Calculated properties

transition state of the gas-phase ligand exchange Co(acac)2 + SiH2Cl2 → Co(acac)Cl + SiH2ClOC(CH3)(CHC(CH3)(O)), quartet path; acac: acetylacetonate; ωB97X-D3(BJ); interatomic distance R(Co-O) of the cleaving bond 2.00 Å; Mayer bond order of the scissile cobalt–oxygen bond 0.55; interatomic distance R(Si-Cl) of the cleaving bond 2.37 Å; Mayer bond order of the scissile silicon–chlorine bond 0.67; Co-Cl distance (forming bond) 2.34 Å; Mayer bond order of the incipient Co···Cl bond 0.53
the gas-phase protolysis CoCl2 + CH3CH(CH3)OH → Co(CH3CH(CH3)O)Cl + HCl; ωB97X-D3(BJ); r_Co–O (new bond in product 1) 1.73 Å; Mayer bond order (MBO) of the newly formed Co–O bond in the first product 1.05; Hirshfeld charge q(Co) in the first product 0.44 e; H–Cl internuclear separation for the new bond in the second-listed product 1.28 Å; Mayer bond index for the H-Cl bond formed in the second product 0.99